Relaxed structures from a DFT study of Ga on Hf's site near the interface of amorphous HfO2 on amorphous InGaZn4O7

They can include metastable forms and reference structures, such as a clean host or a free molecule. Learned potentials proposed many of the starting structures, and made any amorphous part.

A periodic cell (Ga12Hf39In11O157Zn44, charge +2, net moment 1 μB), relaxed in r2SCAN:
263
Lattice="11 0 0 0 11 0 0 0 26.5684" pbc="T T T"
O 4.366 8.691 0.237
O 10.977 7.125 0.485
O 2.956 6.549 0.683
O 9.752 9.499 0.748
In 1.472 2.491 0.859
O 6.796 8.977 0.874
Zn 0.231 10.745 1.014
Zn 7.372 7.113 1.089
O 6.197 5.563 1.297
Zn 5.93 1.814 1.438
O 5.172 0.013 1.492
O 1.336 4.471 1.464
In 8.034 10.508 1.535
Zn 2.86 8.374 1.585
O 1.854 9.955 1.661
O 10.878 1.552 1.978
Zn 4.449 6.019 1.976
Zn 10.207 7.916 2.133
Zn 3.351 0.064 2.197
O 7.832 1.441 2.245
O 2.642 1.86 2.481
Zn 5.571 9.134 2.484
O 5.404 3.267 2.557
O 8.92 4.125 2.645
Ga 9.324 2.361 2.738
Zn 6.943 4.375 2.682
O 8.461 7.259 2.739
O 4.296 7.786 2.914
Zn 1.487 5.163 3.223
O 7.084 9.962 3.536
O 3.467 5.41 3.603
O 0.131 6.508 3.61
Zn 1.001 1.825 3.714
In 3.754 3.214 3.742
O 10.274 9.168 3.864
O 4.031 10.56 4.02
In 9.072 5.708 4.097
Zn 5.827 0.222 4.377
O 1.731 3.516 4.439
Zn 8.234 8.677 4.412
O 9.981 1.871 4.474
O 7.121 4.872 4.608
Ga 3.641 7.019 4.624
O 2.211 8.332 4.552
Ga 0.418 7.952 4.736
Zn 10.159 10.93 4.683
O 5.059 2.047 5.013
O 1.284 0.283 5.089
Ga 2.752 10.012 5.152
Zn 6.392 3.354 5.455
O 8.305 7.191 5.64
O 5.066 7.352 5.739
O 10.076 4.952 5.843
Zn 1.07 4.668 5.922
Zn 9.58 3.059 6.075
Zn 6.558 6.13 6.083
O 8.922 10.395 6.08
O 2.405 6.078 6.253
O 6.033 10.838 6.377
O 0.108 7.924 6.547
Ga 1.192 1.331 6.645
O 7.792 2.411 6.721
Zn 5.391 8.98 6.716
Zn 4.687 1.3 6.751
Ga 7.718 0.497 6.92
O 0.46 2.974 6.932
O 5.364 4.473 6.861
O 3.303 9.468 6.869
In 9.49 6.551 7.306
Zn 10.214 9.552 7.332
O 2.868 1.117 7.395
Zn 3.734 5.284 7.467
Zn 2.013 7.651 7.521
O 0.123 0.276 7.721
O 7.641 5.508 7.944
O 6.37 8.325 8.325
In 6.598 3.628 8.394
Ga 2.676 10.434 8.445
O 5.242 1.999 8.502
O 7.731 0.261 8.739
Zn 0.638 3.851 8.729
O 9.414 8.372 8.718
O 10.656 5.522 8.753
O 3.501 6.865 8.84
O 1.487 9.05 8.838
O 2.604 4.125 8.871
Zn 3.322 2.338 9.194
Zn 4.642 8.332 9.39
Ga 0.252 0.893 9.461
Zn 5.788 0.501 9.568
In 6.746 6.421 9.58
O 4.23 10.232 9.553
O 2.061 0.737 9.827
In 7.717 9.318 9.76
O 10.742 2.567 9.898
O 5.343 4.871 10.013
In 10.932 8.889 10.264
Zn 8.274 1.363 10.42
O 7.369 3.111 10.405
In 3.282 5.461 10.429
O 10.121 10.834 10.398
Ga 10.265 5.857 10.492
O 6.059 7.959 10.82
O 8.411 6.077 10.899
O 4.027 2.113 11.051
O 0.522 7.073 11.077
O 6.925 10.973 11.091
Zn 5.559 3.34 11.339
O 8.902 8.808 11.48
In 3.363 10.983 11.475
Zn 8.397 4.233 11.671
O 10.405 4.518 11.786
Zn 10.799 2.591 11.863
O 1.617 9.77 11.891
O 2.263 4.558 12.101
O 3.695 6.847 12.097
Zn 2.059 7.916 12.116
Zn 9.287 10.594 12.189
O 9.084 1.6 12.308
Zn 2.741 2.637 12.485
Zn 8.227 7.343 12.545
Ga 5.156 7.941 12.474
O 4.671 9.708 12.535
Zn 6.295 10.805 12.918
O 5.125 3.999 13.147
Zn 0.585 5.448 13.083
O 0.986 1.758 13.193
O 3.775 0.951 13.444
O 6.436 7.024 13.463
Zn 0.984 10.768 13.498
O 8.167 4.11 13.611
Zn 3.507 5.158 13.557
O 6.567 1.614 13.811
O 1.329 7.203 13.769
O 10.141 10.001 13.831
Ga 8.299 2.275 13.895
O 9.495 6.661 13.891
Zn 6.43 5.049 14.074
Zn 10.657 8.15 14.277
O 7.063 9.603 14.255
O 2.94 3.191 14.477
Hf 4.837 2.271 14.694
O 10.991 4.287 14.7
Zn 3.987 10.35 14.65
O 4.384 8.371 14.798
O 2.008 9.956 14.983
Hf 1.143 2.714 15.137
O 9.387 1.537 15.205
Hf 9.263 5.235 15.334
O 3.111 5.876 15.339
Hf 8.64 10.385 15.291
Hf 2.501 7.793 15.393
Hf 6.388 7.867 15.524
O 7.255 5.934 15.658
O 5.204 3.869 15.959
O 4.687 0.771 16.074
O 0.551 8.062 16.15
O 8.35 8.408 16.055
O 8.23 3.744 16.267
O 7.442 0.546 16.444
O 1.091 1.209 16.511
O 10.136 10.081 16.56
O 1.898 3.556 16.877
Hf 1.162 10.196 16.944
Hf 3.482 4.808 17.043
O 5.263 6.604 17.008
O 5.787 9.143 17.027
O 9.795 6.048 17.117
O 2.785 8.792 17.229
Hf 8.69 2.001 17.268
Hf 6.628 4.729 17.401
Hf 9.887 8.068 17.357
Hf 5.799 0.127 17.691
O 10.335 3.527 18.122
Hf 4.416 8.032 18.22
O 10.155 1.039 18.339
O 2.925 6.228 18.338
Hf 0.909 2.309 18.407
O 7.289 2.964 18.37
O 4.883 4.261 18.465
O 0.103 9.338 18.611
O 1.977 0.26 18.661
O 7.684 5.87 18.762
O 8.592 8.679 18.839
O 7.567 0.424 18.878
O 4.763 9.953 19.061
O 5.145 1.555 19.153
Hf 9.563 5.124 19.209
O 2.287 3.694 19.348
O 0.295 6.838 19.414
Hf 9.336 10.581 19.545
O 5.596 7.416 19.814
O 2.193 10.463 19.887
Hf 4.193 3.18 20.046
Hf 1.878 5.589 20.099
Hf 7.214 2.022 20.318
Hf 7.618 7.668 20.27
Hf 0.954 8.619 20.28
O 8.661 3.659 20.405
Ga 4.518 0.045 20.528
O 0.64 1.97 20.462
O 2.747 7.681 20.55
O 10.959 4.664 20.744
O 8.982 1.094 20.859
O 8.991 6.419 20.919
O 10.884 10.299 21.012
O 3.399 1.473 21.099
O 5.888 3.434 21.104
O 3.612 5.061 21.112
O 8.362 9.472 21.215
O 6.189 0.515 21.341
Hf 10.052 2.702 21.524
Hf 4.642 7.563 21.611
Hf 1.603 0.645 21.708
O 4.597 9.579 21.85
O 10.927 7.968 22.03
O 6.637 8.037 22.157
O 1.461 5.949 22.313
Hf 10.242 5.875 22.439
O 7.844 2.535 22.651
O 5.577 5.883 22.658
O 1.836 9.758 22.735
Hf 9.773 9.854 22.745
Hf 6.454 10.126 22.744
O 10.926 1.197 22.88
Hf 6.598 4.102 22.932
O 1.886 3.502 23.032
Hf 3.347 5.038 23.141
O 10.379 3.918 23.179
O 3.527 7.239 23.303
O 8.242 5.509 23.359
Hf 1.489 7.766 23.425
O 8.235 10.906 23.504
O 4.661 3.52 23.628
O 2.347 1.17 23.657
O 8.766 8.311 23.777
Hf 7.058 7.104 24.091
O 5.724 0.601 24.185
O 10.949 6.712 24.419
Hf 0.565 2.489 24.469
O 5.905 8.86 24.515
O 10.927 9.53 24.491
Hf 7.765 1.528 24.64
Hf 1.879 10.509 24.808
Hf 4.075 1.946 24.851
Zn 9.17 4.146 24.9
O 2.521 5.722 24.906
O 7.227 3.617 24.95
O 9.576 2.08 25.05
O 2.244 8.527 25.167
O 5.552 6.138 25.25
Hf 3.909 7.275 25.526
O 2.402 2.883 25.62
Hf 9.852 8.101 25.59
O 3.646 0.054 25.661
O 10.997 4.109 25.725
O 8.194 6.986 25.863
O 0.828 0.821 25.955
Hf 5.543 10.211 26.087
O 7.3 0.374 26.265
O 5.178 2.606 26.341
Zn 5.942 4.43 26.258
Hf 1.133 5.631 26.411

A periodic cell (Ga12Hf39In11O157Zn44, charge +1), relaxed in r2SCAN:
263
Lattice="11 0 0 0 11 0 0 0 26.5684" pbc="T T T"
O 4.388 8.622 0.224
O 10.995 7.132 0.513
O 2.989 6.486 0.646
O 9.745 9.499 0.792
In 1.433 2.507 0.859
O 6.781 8.978 0.933
Zn 0.205 10.759 1.044
Zn 7.368 7.116 1.079
O 6.195 5.562 1.287
O 5.181 0.007 1.546
Zn 5.915 1.825 1.456
O 1.294 4.481 1.47
Zn 2.861 8.34 1.501
In 8.026 10.518 1.541
O 1.866 9.937 1.577
O 10.852 1.553 2.019
Zn 4.441 6.008 1.967
Zn 10.191 7.919 2.137
Zn 3.33 0.057 2.182
O 7.812 1.448 2.255
O 2.621 1.858 2.477
Zn 5.566 9.123 2.538
O 5.405 3.27 2.6
O 8.908 4.13 2.662
Zn 6.934 4.396 2.683
Ga 9.3 2.365 2.763
O 8.448 7.261 2.753
O 4.271 7.783 2.907
Zn 1.471 5.173 3.219
O 3.45 5.413 3.607
O 0.118 6.513 3.632
O 7.074 9.976 3.568
Zn 0.984 1.832 3.72
In 3.729 3.215 3.739
O 10.263 9.18 3.88
O 4.006 10.569 4.022
In 9.059 5.716 4.106
Zn 5.802 0.238 4.377
O 1.711 3.521 4.445
Zn 8.225 8.685 4.419
O 9.951 1.88 4.503
O 7.106 4.887 4.616
Ga 3.627 7.032 4.611
O 2.196 8.344 4.568
Ga 0.404 7.962 4.748
Zn 10.138 10.941 4.697
O 5.031 2.054 5.025
O 1.267 0.294 5.095
Ga 2.736 10.024 5.162
Zn 6.362 3.368 5.446
O 8.289 7.204 5.651
O 5.048 7.368 5.735
Zn 1.052 4.682 5.923
O 10.057 4.964 5.854
Zn 9.558 3.074 6.09
Zn 6.541 6.144 6.085
O 8.907 10.406 6.098
O 2.382 6.089 6.263
O 6.014 10.848 6.384
Ga 1.175 1.348 6.646
O 0.092 7.94 6.559
O 7.767 2.426 6.725
Zn 5.373 8.99 6.725
Zn 4.67 1.305 6.76
Ga 7.697 0.51 6.925
O 0.445 2.99 6.938
O 5.346 4.492 6.859
O 3.29 9.485 6.878
In 9.474 6.57 7.312
Zn 10.2 9.568 7.348
O 2.849 1.132 7.399
Zn 3.717 5.301 7.469
Zn 1.997 7.665 7.529
O 0.107 0.295 7.726
O 7.626 5.527 7.945
O 6.354 8.344 8.335
In 6.583 3.646 8.39
O 5.226 2.018 8.502
Ga 2.661 10.453 8.453
O 7.715 0.278 8.743
Zn 0.631 3.875 8.73
O 10.651 5.546 8.748
O 9.398 8.39 8.734
O 3.49 6.89 8.844
O 1.469 9.072 8.841
O 2.595 4.146 8.872
Zn 3.31 2.358 9.198
Zn 4.631 8.354 9.413
Ga 0.241 0.918 9.463
Zn 5.771 0.525 9.576
In 6.731 6.446 9.58
O 4.214 10.252 9.56
O 2.048 0.76 9.831
In 7.704 9.34 9.777
O 10.731 2.592 9.892
O 5.332 4.892 10.004
In 10.923 8.919 10.279
Zn 8.262 1.381 10.421
O 7.359 3.133 10.395
In 3.276 5.484 10.434
O 10.106 10.861 10.398
Ga 10.256 5.888 10.484
O 6.054 7.981 10.835
O 8.402 6.109 10.888
O 4.024 2.134 11.047
O 0.517 7.097 11.071
O 6.909 10.994 11.089
Zn 5.556 3.362 11.34
In 3.35 0.007 11.485
O 8.898 8.843 11.496
Zn 8.386 4.262 11.659
O 10.392 4.544 11.768
Zn 10.795 2.623 11.86
O 1.6 9.796 11.892
O 2.253 4.586 12.091
O 3.693 6.875 12.092
Zn 2.059 7.944 12.113
Zn 9.305 10.628 12.206
O 9.077 1.629 12.292
Zn 2.735 2.661 12.478
Zn 8.217 7.367 12.547
Ga 5.152 7.961 12.504
O 4.666 9.729 12.53
Zn 6.292 10.823 12.918
O 5.121 4.033 13.132
Zn 0.564 5.484 13.071
O 0.989 1.797 13.169
O 3.764 0.967 13.439
O 6.445 7.044 13.472
Zn 0.995 10.819 13.517
O 8.148 4.137 13.591
Zn 3.493 5.168 13.562
O 6.553 1.647 13.77
O 1.33 7.222 13.757
O 10.154 10.036 13.847
Ga 8.281 2.303 13.876
O 9.505 6.678 13.86
Zn 6.414 5.064 14.092
Zn 10.654 8.175 14.259
O 7.045 9.647 14.275
O 2.959 3.218 14.453
Hf 4.838 2.283 14.685
O 10.968 4.318 14.665
Zn 4.021 10.365 14.65
O 4.408 8.376 14.78
O 2.04 9.977 14.968
Hf 1.151 2.776 15.139
O 9.347 1.544 15.173
Hf 9.254 5.26 15.316
O 3.113 5.898 15.343
Hf 8.632 10.417 15.303
Hf 2.511 7.821 15.381
Hf 6.388 7.873 15.551
O 7.246 5.943 15.671
O 5.218 3.88 15.944
O 4.773 0.755 16.031
O 8.368 8.404 16.001
O 0.554 8.11 16.114
O 8.232 3.757 16.243
O 0.962 1.215 16.36
O 7.475 0.556 16.501
O 10.111 10.102 16.604
O 1.913 3.599 16.853
Hf 1.154 10.239 16.904
Hf 3.503 4.825 17.044
O 5.253 6.596 17.026
O 9.809 6.061 17.078
O 5.801 9.133 17.069
O 2.794 8.787 17.202
Hf 8.777 2.048 17.263
Hf 9.887 8.068 17.327
Hf 6.655 4.697 17.416
Hf 5.817 0.118 17.7
O 10.35 3.529 18.069
O 2.877 1.275 18.276
Hf 4.389 8.013 18.254
O 10.205 1.055 18.365
Hf 1.022 2.23 18.419
O 7.348 2.935 18.368
O 2.953 6.23 18.368
O 4.89 4.187 18.454
O 0.149 9.307 18.618
O 1.895 0.238 18.661
O 7.72 5.822 18.765
O 8.574 8.638 18.764
O 7.608 0.332 18.932
O 4.648 9.967 19.048
O 5.338 1.519 19.234
Hf 9.608 5.06 19.195
O 2.311 3.727 19.37
O 0.251 6.749 19.41
Hf 9.395 10.557 19.513
O 5.638 7.448 19.814
Hf 4.196 3.04 19.981
Hf 1.921 5.542 20.122
Hf 7.69 7.651 20.272
Hf 0.882 8.454 20.294
Hf 7.263 1.969 20.36
O 8.707 3.584 20.403
O 0.731 1.958 20.504
O 2.749 7.758 20.503
Ga 4.637 10.965 20.57
O 10.986 4.619 20.747
O 9.069 1.004 20.91
O 9.002 6.358 20.961
O 0.195 10.311 20.981
O 3.412 1.276 21.075
O 5.846 3.351 21.114
O 8.735 9.305 21.113
O 3.646 5.086 21.166
O 6.27 0.426 21.381
Hf 10.134 2.679 21.51
Hf 4.715 7.474 21.635
Hf 1.631 0.643 21.853
O 4.573 9.527 21.877
O 10.953 7.983 22.079
O 6.713 8.175 22.137
O 1.441 5.992 22.268
Hf 10.258 5.843 22.474
O 7.796 2.487 22.638
O 5.88 5.96 22.552
Hf 9.84 9.884 22.728
O 10.925 1.15 22.917
Hf 6.56 4.078 22.94
O 1.886 9.746 22.881
Hf 6.311 10.138 22.897
O 1.848 3.341 22.966
Hf 3.062 4.791 23.125
O 10.347 3.883 23.172
O 3.584 7.218 23.304
Hf 1.564 7.761 23.445
O 8.329 5.478 23.474
O 8.196 10.834 23.459
O 4.67 3.537 23.658
O 2.366 1.063 23.787
O 8.843 8.301 23.766
Hf 7.141 7.104 24.036
O 5.666 0.593 24.244
Hf 0.607 2.506 24.45
O 10.997 6.708 24.453
Hf 7.807 1.5 24.61
O 5.874 8.819 24.566
O 10.919 9.583 24.561
Hf 4.054 1.96 24.899
O 7.219 3.548 24.943
Zn 9.169 4.13 24.886
O 2.509 5.711 24.87
O 9.591 2.054 25.039
Hf 1.889 10.464 24.954
O 5.63 6.096 25.19
O 2.253 8.459 25.233
Hf 3.976 7.209 25.463
O 2.404 2.936 25.633
Hf 9.885 8.108 25.59
O 0.001 4.102 25.721
O 3.657 0.076 25.799
O 8.203 7.047 25.876
O 0.837 0.857 26.033
Zn 5.959 4.42 26.232
Hf 5.526 10.19 26.154
O 7.303 0.348 26.252
O 5.149 2.626 26.393
Hf 1.133 5.643 26.395

A periodic cell (Ga12Hf39In11O157Zn44, net moment 1 μB), relaxed in r2SCAN:
263
Lattice="11 0 0 0 11 0 0 0 26.5684" pbc="T T T"
O 4.341 8.536 0.181
O 10.916 7.104 0.568
O 2.896 6.422 0.676
In 1.429 2.478 0.818
O 9.686 9.49 0.865
O 6.706 8.956 0.985
Zn 7.308 7.106 1.115
Zn 0.147 10.751 1.051
O 6.156 5.532 1.317
Zn 5.875 1.768 1.425
O 1.194 4.427 1.462
Zn 2.81 8.312 1.468
O 1.81 9.908 1.573
In 7.957 10.487 1.598
O 5.122 10.96 1.574
O 10.831 1.54 2.014
Zn 4.403 6.002 1.969
Zn 3.277 0.026 2.178
Zn 10.145 7.92 2.183
O 7.78 1.419 2.317
O 2.596 1.843 2.455
O 5.404 3.208 2.606
Zn 5.494 9.124 2.585
O 8.886 4.105 2.676
Zn 6.912 4.355 2.696
Ga 9.281 2.339 2.772
O 8.405 7.241 2.786
O 4.206 7.766 2.904
Zn 1.45 5.143 3.191
O 3.425 5.385 3.606
O 7.032 9.948 3.611
Zn 0.965 1.821 3.703
In 3.716 3.188 3.726
O 0.106 6.487 3.654
O 10.242 9.155 3.912
O 3.982 10.561 4.031
In 9.04 5.693 4.117
Zn 5.778 0.25 4.381
O 1.701 3.498 4.438
O 9.95 1.863 4.512
Zn 8.198 8.67 4.455
O 7.087 4.871 4.624
Ga 3.595 7.005 4.623
O 2.177 8.333 4.593
Zn 10.137 10.924 4.716
Ga 0.391 7.939 4.765
O 5.01 2.052 5.042
O 1.259 0.282 5.096
Ga 2.724 10.009 5.18
Zn 6.352 3.354 5.465
O 8.277 7.184 5.673
O 5.041 7.361 5.716
Zn 1.05 4.675 5.907
O 10.052 4.949 5.86
Zn 9.562 3.058 6.099
Zn 6.53 6.135 6.092
O 8.906 10.386 6.115
O 2.389 6.078 6.259
O 6.011 10.839 6.388
Ga 1.181 1.343 6.643
O 0.093 7.926 6.578
O 7.767 2.413 6.727
Zn 5.372 8.975 6.723
Zn 4.672 1.289 6.775
Ga 7.694 0.496 6.931
O 0.46 2.988 6.934
O 5.355 4.497 6.878
O 3.294 9.471 6.892
In 9.478 6.562 7.323
O 2.851 1.117 7.399
Zn 10.21 9.563 7.374
Zn 3.718 5.296 7.485
Zn 2.001 7.663 7.543
O 0.11 0.298 7.727
O 7.648 5.509 7.963
O 6.365 8.333 8.324
In 6.59 3.644 8.408
O 5.237 2.011 8.506
Ga 2.677 10.451 8.47
O 7.723 0.27 8.748
Zn 0.662 3.878 8.723
O 10.702 5.562 8.733
O 3.498 6.891 8.847
O 9.41 8.383 8.752
O 1.467 9.082 8.844
O 2.624 4.146 8.886
Zn 3.332 2.358 9.215
Zn 4.652 8.348 9.42
Ga 0.269 0.922 9.463
Zn 5.784 0.533 9.604
In 6.762 6.45 9.59
O 4.23 10.248 9.57
O 2.077 0.773 9.84
In 7.715 9.338 9.792
O 10.743 2.598 9.864
O 5.365 4.895 10.019
In 10.944 8.928 10.31
Zn 8.288 1.371 10.421
O 7.384 3.128 10.394
O 10.134 10.875 10.404
In 3.313 5.495 10.456
Ga 10.301 5.9 10.468
O 6.089 7.996 10.827
O 8.45 6.123 10.876
O 4.081 2.131 11.053
O 0.552 7.102 11.087
O 6.933 10.998 11.101
Zn 5.597 3.374 11.377
In 3.394 0.006 11.514
O 8.941 8.863 11.496
Zn 8.432 4.269 11.63
O 10.439 4.549 11.739
Zn 10.811 2.628 11.831
O 1.645 9.794 11.883
O 2.296 4.605 12.1
O 3.75 6.899 12.077
Zn 2.115 7.953 12.129
Zn 9.355 10.639 12.232
O 9.098 1.633 12.28
Zn 2.776 2.667 12.45
Ga 5.202 7.972 12.524
O 4.738 9.743 12.541
Zn 8.309 7.382 12.551
Zn 6.355 10.83 12.953
O 1.025 1.777 13.092
Zn 0.571 5.532 13.062
O 5.162 4.06 13.162
O 6.539 7.075 13.441
O 3.775 0.949 13.46
Zn 1.06 10.804 13.531
O 8.189 4.15 13.551
Zn 3.498 5.14 13.637
O 6.56 1.667 13.77
O 9.603 6.689 13.85
O 1.423 7.224 13.774
O 10.231 10.02 13.84
Ga 8.287 2.32 13.854
Zn 6.483 5.11 14.034
Zn 10.75 8.175 14.35
O 7.17 9.661 14.286
O 2.985 3.207 14.398
O 10.977 4.323 14.621
Hf 4.851 2.285 14.718
Zn 4.085 10.348 14.679
O 4.495 8.357 14.771
Hf 1.145 2.765 15.036
O 2.098 9.966 14.979
O 9.345 1.548 15.137
Hf 9.304 5.292 15.331
O 3.16 5.859 15.428
Hf 2.596 7.783 15.429
Hf 8.759 10.397 15.353
Hf 6.516 7.903 15.543
O 7.308 5.957 15.618
O 4.845 0.732 16.026
O 5.181 3.837 16.031
O 8.49 8.387 16.065
O 0.867 1.245 16.244
O 8.23 3.785 16.193
O 0.673 7.996 16.163
O 7.631 0.496 16.617
O 10.286 10.035 16.556
O 1.918 3.536 16.751
Hf 1.305 10.32 16.93
O 5.406 6.636 17.01
O 9.857 6.061 17.092
O 5.938 9.154 17.053
Hf 8.829 2.126 17.223
Hf 3.51 4.752 17.161
O 2.917 8.847 17.198
Hf 6.691 4.778 17.419
Hf 10.072 8.079 17.435
Hf 5.93 0.142 17.741
O 10.322 3.526 17.959
O 2.268 0.644 18.207
Hf 4.535 8.044 18.203
O 10.208 1.035 18.313
Hf 1.012 2.314 18.311
O 3.022 6.324 18.343
O 7.375 2.94 18.371
O 5.011 4.377 18.532
O 0.31 9.411 18.624
O 7.777 5.874 18.761
O 4.965 1.587 18.93
O 8.724 8.701 18.863
O 4.742 9.977 19.001
O 7.52 0.383 19.126
O 2.492 3.79 19.068
Hf 9.699 5.145 19.174
O 0.268 6.842 19.314
Ga 3.572 0.276 19.56
Hf 9.407 10.64 19.606
O 5.653 7.488 19.85
Hf 1.912 5.622 20.038
Hf 4.265 3.205 20.059
O 0.837 1.853 20.341
Hf 7.701 7.707 20.307
Hf 7.397 2.104 20.39
O 8.839 3.685 20.446
O 0.23 4.478 20.398
Hf 1.022 8.681 20.358
O 2.348 10.18 20.459
O 2.695 7.505 20.739
O 9.151 1.213 20.9
O 3.378 1.552 20.993
O 9.044 6.404 20.982
O 5.97 3.521 21.067
O 10.914 10.307 21.064
O 3.482 4.871 21.226
O 8.48 9.472 21.206
Hf 10.403 2.802 21.429
O 6.318 0.738 21.53
Hf 4.667 7.503 21.682
Hf 1.709 0.594 21.813
O 10.974 7.999 22.096
O 4.562 9.431 22.05
O 6.721 8.114 22.186
O 1.25 5.866 22.355
O 5.784 5.949 22.599
O 7.495 2.327 22.703
Hf 10.023 6.075 22.725
O 1.571 3.149 22.814
Hf 9.81 9.827 22.781
Hf 6.239 10.133 22.772
O 10.913 1.114 22.877
Hf 6.394 4.084 23.014
O 1.736 9.685 23.003
O 10.203 4.001 23.084
Hf 2.77 4.618 23.116
O 3.549 7.126 23.366
Hf 1.574 7.676 23.426
O 4.51 3.473 23.622
O 8.159 5.415 23.57
O 8.168 10.691 23.614
O 8.964 7.972 23.65
O 2.4 0.968 23.783
Hf 7.039 7.111 24.061
O 5.618 0.538 24.273
Hf 0.488 2.383 24.451
Hf 7.697 1.388 24.638
O 0.006 6.704 24.575
O 5.949 8.843 24.576
O 10.754 9.636 24.69
Zn 9.079 4.029 24.844
Hf 4.01 1.868 24.887
O 2.426 5.601 24.893
O 9.504 2.007 24.99
O 7.125 3.462 24.981
Hf 1.827 10.386 24.967
O 5.579 6.04 25.23
O 2.163 8.381 25.263
O 2.323 2.901 25.531
Hf 3.879 7.079 25.483
O 10.915 4.057 25.685
Hf 9.85 8.092 25.657
O 3.596 0.012 25.843
O 8.118 7.142 25.906
O 0.782 0.842 26.029
Hf 5.472 10.124 26.147
O 7.197 0.362 26.347
Zn 5.898 4.364 26.277
O 5.024 2.607 26.423
Hf 1.025 5.6 26.386
